Computed values

crystal  lab value  theory  remark  result
Ge0.875Sn0.125/Si0.875Sn0.125 on Ge0.9Sn0.1(001)  -  HSE06+SOC  -  electron barrier from the first layer into the second -0.335 eV; hole barrier from the first layer into the second 0.444 eV; computed first layer's gap 0.280 eV; computed second layer's gap 0.389 eV
junction between Ca<sub>x</sub>Pb<sub>1−x</sub>TiO<sub>3</sub> (x = 0.5) and NaTa<sub>x</sub>Sb<sub>1−x</sub>O<sub>3</sub> (x = 0.25) on LaAlO<sub>3</sub>(001)  -  a dielectric-dependent hybrid+SOC  this method failed a lab check: barrier for electrons  electron barrier from the first layer into the second 0.378 eV
junction between In<sub>0.25</sub>Ga<sub>0.75</sub>As<sub>0.6875</sub>Sb<sub>0.3125</sub> and AlAs<sub>1−x</sub>Sb<sub>x</sub> (x = 0.4375) on InP(001)  -  HSE06+SOC  -  electron barrier from the first layer into the second 0.580 eV; hole barrier from the first layer into the second 0.423 eV; computed first layer's gap 0.550 eV; computed second layer's gap 1.55 eV
junction between Al<sub>0.0625</sub>Ga<sub>0.9375</sub>As<sub>0.4375</sub>Sb<sub>0.5625</sub> and In<sub>0.4375</sub>Al<sub>0.1875</sub>Ga<sub>0.375</sub>As on InP(001)  -  HSE06+SOC  -  electron barrier from the first layer into the second -0.361 eV; hole barrier from the first layer into the second 0.502 eV; computed first layer's gap 0.777 eV; computed second layer's gap 0.918 eV
junction between In<sub>0.4375</sub>Ga<sub>0.5625</sub>As<sub>0.5</sub>Sb<sub>0.5</sub> and In<sub>0.625</sub>Al<sub>0.375</sub>As<sub>0.6875</sub>Sb<sub>0.3125</sub> on InAs(001)  -  HSE06+SOC  -  electron barrier from the first layer into the second 0.189 eV; hole barrier from the first layer into the second 0.244 eV; computed first layer's gap 0.334 eV; computed second layer's gap 0.767 eV
junction between In<sub>0.6875</sub>Ga<sub>0.3125</sub>As<sub>0.75</sub>P<sub>0.25</sub> and In<sub>x</sub>Al<sub>1−x</sub>As (x = 0.3125) on InP(001)  -  HSE06+SOC  -  electron barrier from the first layer into the second 0.777 eV; hole barrier from the first layer into the second 0.209 eV; computed first layer's gap 0.723 eV; computed second layer's gap 1.71 eV
junction between GaN and In<sub>0.125</sub>Al<sub>0.1875</sub>Ga<sub>0.6875</sub>N on GaN(10−10)  -  HSE06+SOC  -  electron barrier from the first layer into the second -0.127 eV; computed first layer's gap 3.22 eV; computed second layer's gap 3.02 eV
junction between Si<sub>1−x</sub>Ge<sub>x</sub> (x = 0.15625) and Si<sub>0.71875</sub>Ge<sub>0.21875</sub>Sn<sub>0.0625</sub> on Si<sub>0.75</sub>Ge<sub>0.25</sub>(001)  -  HSE06+SOC  -  electron barrier from the first layer into the second 0.0892 eV; hole barrier from the first layer into the second -0.256 eV; computed first layer's gap 1.01 eV; computed second layer's gap 0.842 eV
junction between In<sub>x</sub>Ga<sub>1−x</sub>As (x = 0.9375) and AlAs<sub>1−x</sub>Sb<sub>x</sub> (x = 0.8125) on In<sub>0.875</sub>Al<sub>0.125</sub>As(001)  -  HSE06+SOC  -  electron barrier from the first layer into the second 1.26 eV; hole barrier from the first layer into the second -0.132 eV; computed first layer's gap 0.322 eV; computed second layer's gap 1.45 eV
junction between In<sub>x</sub>Ga<sub>1−x</sub>As (x = 0.8125) and In<sub>x</sub>Ga<sub>1−x</sub>P (x = 0.625) on InP(001)  -  HSE06+SOC  -  electron barrier from the first layer into the second 0.534 eV; hole barrier from the first layer into the second 0.379 eV; computed first layer's gap 0.421 eV; computed second layer's gap 1.33 eV
junction between AlP and GaAs<sub>0.125</sub>P<sub>0.625</sub>Sb<sub>0.25</sub> on GaP(110)  -  HSE06+SOC  -  electron barrier from the first layer into the second 0.0900 eV; hole barrier from the first layer into the second -1.42 eV; computed first layer's gap 2.19 eV; computed second layer's gap 0.867 eV
junction between InAs and AlSb on InAs(110)  the interface of AlSb with InAs: conduction band offset 1.35 eV (in size); the interface of InAs with AlSb: valence band offset 0.11 eV (AlSb's edge is the higher, 300 K)  HSE06+SOC  -  electron barrier from the first layer into the second 1.34 eV; hole barrier from the first layer into the second -0.277 eV; computed first layer's gap 0.300 eV; computed second layer's gap 1.36 eV